When H2 adsorbed on N-MoCl4* on amorphous Si3N4 (4.3 NH2 nm⁻², 4.3 NH nm⁻²) formed from MoCl5 and N-H* by HCl elimination (1.16 nm² cell) is calculated with optB88-vdW//r2SCAN+rVV10 (remark: not checked against measurements; one patch of a glass that a learned potential made; the precursor's own reaction is doubtful; the slab has a lower form), the non-dissociative adsorption energy (negative if bound) is -0.11 eV.
When a free-standing 2.28 nm thick (111) film of Mo in Im-3m (25 atomic layers, 300 K, current along [10-1]) is calculated with r2SCAN (remark: not checked against measurements), the G_ball/W (ΔE_F = -0.2 eV) is 16.5 G₀/nm, the G_ball/W (ΔE_F = -0.1 eV) is 14.0 G₀/nm, the G_ball/W (ΔE_F = +0.1 eV) is 14.0 G₀/nm and the G_ball/W (ΔE_F = +0.2 eV) is 16.7 G₀/nm.